Calculated properties

crystal	system	functional	bond length from In to the ligand's amide N [Å]	shortest In–O(water) distance [Å]	length of the longest indium–water bond [Å]
[In(C₄H₄NO₂)(H₂O)₅]2+ in water	octahedral, singlet, ligand bound by 1 amide N; ligand, in any protonation state: succinimidate	B3LYP-D4/C-PCM with no outer waters	2.186	2.199	2.237